First-principles data

a-InGaZnO4 model prepared by cooling at 3 K/ps, O atom (bonded to 1 In, 1 Ga and 1 Zn at 1.83 to 2.14 Å), quenched, defect-free, sample ID 1 | LAK on r2SCAN geometries (remark: such values missed their lab check; a learned potential made the glass) | ¹⁷O NMR quadrupolar coupling parameter C_Q: 5.22 MHz
gas-phase dissociation Zr(NEt2)4 → Zr(NEt2)3 + NEt2 | B2GP-PLYP-D3(BJ)//ωB97X-D3(BJ) (remark: not checked against measurements) | BDE(0 K): 3.92 eV
Al in Fm-3m, substitutional-interstitial Mo-N pair (Mo on the Al site), periodic simulation cell of 108 sites | PBEsol on rescaled r2SCAN geometries (remark: not checked against measurements; takes r2SCAN's k-mesh correction, which is too large for this functional; the interaction reaches far, so further shells and periodic images may matter; may not be converged with the k-mesh) | maximum binding energy among the configurations examined (attraction positive): 0.153 eV
decomposition of surface-bound CH3CHO to surface-bound CH3CO and hydrogen adatom on Rh(111) | harmonic transition-state theory on r2SCAN+rVV10//rev-vdW-DF2 (remark: the same calculation in rev-vdW-DF2 missed its lab check on barriers; the saddle is mainly another motion than the bond's breaking; the slab's lower magnetic state isn't used) | base-10 logarithm of the forward reaction rate constant in s⁻¹ at 200 °C: 11.3 | base-10 logarithm of the forward reaction rate constant in s⁻¹ at 300 °C: 11.7 | base-10 logarithm of the forward reaction rate constant in s⁻¹ at 400 °C: 12.0 | lg(k_rev/s⁻¹) at 300 °C, site-normalised, unit coverages: 3.7 | log10 γ at 300 °C, γ = reaction probability per gas-surface collision: 0.0
methylated amorphous SiO2 with 2.8 Si-CH3/nm² and 1.4 OH/nm² (model of SiOCH), reaction O-H* + MoOF4 → O-MoOF3* + HF, simulation cell cross-section 1.45 nm² | HSE06-D3(BJ)//r2SCAN+rVV10 (remark: not checked against measurements; one patch of a glass that a learned potential made; the slab may have a lower form) | reaction energy with the products still adsorbed, referenced to the separated reactants: -0.63 eV | reaction energy between isolated reactants and isolated products: -0.21 eV | gaseous product desorption energy: 0.42 eV
bare Ru(0001), methoxo(methyl)bis(methylcyclopentadienyl)hafnium adsorbed on a full inhibitor layer of trimethoxy(propyl)silane (bound by Si(nPr)(OMe)3 → SiC6H15O3* + ½ H2; 1.9 per nm²), 1.57 nm² cell | r2SCAN+rVV10 (remark: not checked against measurements) | ΔE_ads for the molecularly adsorbed state (negative = stable): -0.81 eV
ion-pair production in the gas phase (e + AsH2(NH2) → AsH(NH2)⁺ + H⁻ + e) | PBE0-D3(BJ)//ωB97X-D3(BJ) (remark: not checked against measurements) | thermochemical threshold Eth(0 K): 9.66 eV
a free-standing (101) film of 6 cation layers cut from polar orthorhombic (Pmn21) HfO2, indexed on a 3.4 × 5.1 × 3.8 Å cell, with 1 × (F⁻ added on the positive face and O replaced by F on the negative face) per 26 Å² cell | one-shot HSE06 on r2SCAN+rVV10 orbitals and geometries (remark: not checked against measurements) | energy of the parent bulk crystal relative to the bulk monoclinic (P21/c) phase: 136.2 meV per cation